crystal; system; method; remark; result
Q³ α-cristobalite SiO2(101) surface (4.9 SiOH nm⁻²); "band of the bend of OH bonded to Si (mixed with the motion of the slab's own bonds; Si-O stretch of OH bonded to Si; 8 modes per cell), 1.6 nm² cell"; r²SCAN+rVV10; such values missed their lab check in r2SCAN+rVV10; "harmonic wavenumber of the band's lowest mode 939 cm-1; harmonic wavenumber of the band's highest mode 986 cm-1; harmonic wavenumber (as seen by a field normal to the surface) 940 cm-1; harmonic wavenumber (as seen by a field parallel to the surface) 961 cm-1"
H-terminated Si(100)-(2×1) (one H per dimer atom); band of the bend of SiH bonded to three Si (2 modes per cell) at the reacting site before the step Si-H* + AlMe3 → Si-AlMe2* + CH4, 1.2 nm² cell; r²SCAN+rVV10; -; "harmonic wavenumber of the band's lowest mode 613 cm-1; harmonic wavenumber of the band's highest mode 621 cm-1"